DFT results

When AlB2-type scandium diboride is calculated with DFT (PBEsol), the density is 3.750 g/cm³, the mean distance to the nearest neighbour is 2.039 Å, the lattice constant a is 3.126 Å, the lattice constant c is 3.484 Å and the mean distance from the Sc site to its 12 nearest neighbours is 2.508 Å. Measurements on it find a density of 3.67 g/cm³ (hexagonal, theoretical density) and a = 3.146, c = 3.517 Å (AlB2 type).